Q: What does HSE06 give for the rhombohedral Al2InB2As5 (11-20) surface [R3m, no. 160] (thickness t = 7.6 Å)?
A: The electron affinity (EA) is 4.09 eV.

Q: What does r2SCAN+rVV10 give for a Fe_{W} center in tetragonal tungsten trioxide (WO3) [P-421m, no. 113] (1 of 8 replaced) (remark: doubtful: the cell isn't fully relaxed)?
A: The net spin magnetisation per cell is 4 μ_B and the maximum atom-resolved spin moment is 1.857 μ_B.

Q: What does LDA give for Ni2Cu7 [P-31m] (remark: doubtful: it includes the strain energy of another functional's geometry)?
A: The heat of formation is 0.02 eV/atom.

Q: What does PBEsol give for a V_{Nb}^{0} center in monoclinic strontium iron niobate (Sr2FeNbO6) [P21/c, no. 14] (40-atom supercell) (remark: not the ground state; doubtful: the moment doesn't fit the electron count, so bands are partly filled on this k-mesh)?
A: The net spin magnetisation per cell is 14.26 μ_B and the maximum atom-resolved spin moment is 3.103 μ_B.

Task: estimate the LDA result for rhombohedral AgNaTeI6 [R3, no. 146] (remark: doubtful).
Answer: hole effective mass mh* harmonically averaged over directions 1.342 m0

Q: What does r²SCAN give for an Y_{Ca} center in tetragonal calcium tungstate (doped with 12.5% yttrium)?
A: The unit cell dimension a is 5.248 Å, the c is 11.31 Å, the average bond length at the dopant site (8 nearest neighbors) is 2.366 Å and the atomic volume change ΔΩ/Ω0 is -0.847 %.

Q: What does HSE06 give for a Hf_{i}^{0} center in hexagonal HfBaAs2 [P63/mmc, no. 194] (32-atom simulation cell, with respect to the elemental phases) (remark: doubtful: it includes the strain energy of another functional's geometry)?
A: The E_f is 2.04 eV.

Task: estimate the PBEsol result for the cubic MnW2Ti (110) surface [F-43m, no. 216] (thickness t = 10.8 Å).
Answer: calculated Eg 0.00 eV